DFT results

At the r2SCAN+rVV10 level, Bi3CeS6 in P21/m, No. 11 shows a formation energy from the elements of -0.94 eV per atom.
According to r2SCAN meta-GGA, ReAl8Cd15Ag8O32 in P1, No. 1 has a formation energy from the elements of -1.59 eV per atom.
According to r2SCAN meta-GGA, Ir3Ru4 in P63/mmc, No. 194 (non-spin-polarized) has a formation energy from the elements of -0.03 eV per atom.
At the r2SCAN meta-GGA level, AuPd2Th2 in P4/mbm, No. 127 shows a formation energy from the elements of -0.83 eV per atom.
According to r2SCAN+rVV10, Ta8Ti in I4/mmm, No. 139 has a formation energy from the elements of 0.03 eV per atom.
At the GGA-PBEsol level, Tb16LiP15 in Im-3m, No. 229 shows a formation energy from the elements of -1.53 eV per atom.
According to r2SCAN meta-GGA, Mg5Sc in P-62m, No. 189 has a formation energy from the elements of 0.02 eV per atom.
At the HSE06 hybrid DFT level, NiSb2O4 in P42/mbc, No. 135 shows a formation energy from the elements of -1.36 eV per atom.